[r²SCAN] BaMgAu2 in R-3m, (10-10) surface, 8.1 Å film: electron work function = 3.12 eV
[GGA-PBEsol] (100)-oriented C49 Si2Zr surface, 9.2 Å thin film: electron work function = 4.44 eV [experiment: Si2Zr (Cmcm): work function 3.8 eV (298 K)]
[r²SCAN] (110)-oriented Ni4PdSc5 surface in P4/mmm, No. 123, 4.5 Å thin film: electron work function = 3.27 eV
[GGA-PBEsol] Sc5Sb4S in I4/mmm, (100) surface, 6.0 Å film: electron work function = 4.02 eV